Computed values

* amorphous InGaZnO4 of low density (5.53 g/cm³), O atom (bonded to 1 In and 2 Ga; 3.90 Å from the defect) at interstitial H (charge -1; as H on metal; nearest metals Zn at 1.6 Å, Ga at 2.0 Å, Zn at 3.0 Å, Zn at 3.1 Å and In at 3.2 Å): LAK on r2SCAN geometries (remark: such values missed their lab check; a learned potential made the glass; usually not the lowest form at this charge) nuclear quadrupole coupling constant C_Q of ¹⁷O 4.31 MHz